1. monocation [Ce(NO3)(OH)(H2O)6]⁺ in water solution, distorted tricapped trigonal prismatic, doublet, ligand bound by 2 O; ligand, in any protonation state: nitrate: B3LYP-D4/C-PCM with no outer waters length of the O–H bond to the most positive H atom 0.970 Å, zero-point vibrational energy 437.7 kJ mol⁻¹, CN(Ce) 9